Compound	Symmetry	Method	Remark	Result	experiment
wurtz-stannite Ag2HgGeS4	Pmn21	HSE06 hybrid DFT	-	calculated minimum direct band gap 1.35 eV; calculated SOC-corrected band gap 1.34 eV; mass density 5.48 g/cc; signed distance to the hull of all other phases (positive above) -12 meV atom⁻¹	Ag2HgGeS4 (orthorhombic): density 5.629 g/cm³ (calculated from X-ray cell)
trigonal LaRhTeO6	P-31c, trigonal	r2SCAN meta-GGA	-	r2SCAN-BTE κl ∥ a at room temperature 8.87 W/m·K; lattice thermal cond. κ_latt ∥ b (T = 300 K, r2SCAN, Boltzmann eq.) 8.87 W/m·K; κL along c at room temperature (r2SCAN-BTE) 6.14 W/m·K; r2SCAN BTE mean free path Λ50 at 50% thermal conductivity accumulation at room temperature 26.4 nm; isotopically pure average lattice thermal conductivity at room temperature (r2SCAN, BTE) 8.01 W/m·K; four-phonon scattering rate of heat-carrying phonons normalized to their total rate at room temperature (Boltzmann equation, r2SCAN functional) 3.8 %	-
monoclinic K3HgO	P2_1/m, monoclinic	r2SCAN meta-GGA	-	modulus of rigidity 7 GPa; Young's modulus 17 GPa	-
triclinic Mg8V5O16	P1, triclinic	r2SCAN+U	-	mass density 3.98 g/cc; signed distance to the hull of all other phases (positive above) 44 meV atom⁻¹	-
hexagonal perovskite Ba5Nb4O15	-	r2SCAN meta-GGA	-	ion-clamped dielectric constant (r²SCAN) 4.64	-
monoclinic Ca2Ho3Se6	C2/m, monoclinic	r2SCAN+rVV10	4f levels left out	calculated bandgap 0.00 eV	-
Ag2CdSiS4	Pna21	r2SCAN meta-GGA	-	B0 60 GPa	-
orthorhombic CsGdBeTe3(130) slab	Cmcm, orthorhombic	r2SCAN meta-GGA	-	γ_surf 0.21 J/m²	-
GeSiO4	P3121	the RPA on the rivals' mixture (on r2SCAN's orbitals)	-	RPA energy relative to competing phases 37 meV atom⁻¹	-
rhombohedral NiGeF6	R-3, rhombohedral	r2SCAN+U	-	mass density 4.43 g/cc; signed distance to the hull of all other phases (positive above) -92 meV atom⁻¹	-
tetragonal ordered Mg0.5Zn0.5S	P-4m2, tetragonal	r2SCAN+rVV10	-	mass density 3.06 g/cc; signed distance to the hull of all other phases (positive above) 44 meV atom⁻¹; atomisation energy per atom 3.70 eV atom⁻¹	-
tetragonal RhZn4(110) slab	I4/m, tetragonal	r2SCAN meta-GGA	-	E_vac − EF 3.75 eV	-